bare amorphous InGaZnO4, reaction ZnEt2 → ZnEt* + Et* (dissociative adsorption), 1.16 nm² cell by r²SCAN+rVV10 (remark: one patch of a glass that a learned potential made) -> length of the new Zn-O bond in the product 2.10 Å, length of the new C-Zn bond in the product 1.99 Å